Al3P2Sb [Imm2] by DFT-PBE => mass density 3.106 g/cm³, mean nearest-neighbour distance 2.431 angstrom, unit-cell parameter a 4.056 angstrom, b 12.17 angstrom, c lattice constant 5.735 angstrom, Al-site bond length averaged over the 4 nearest neighbours 2.489 angstrom
HfSn3O8 [P-4m2] by DFT-PBEsol => mass density 8.121 g/cm³, mean nearest-neighbour distance 2.037 angstrom, unit-cell parameter a 3.561 angstrom, c lattice constant 10.69 angstrom, Sn-site bond length averaged over the 4 nearest neighbours 2.041 angstrom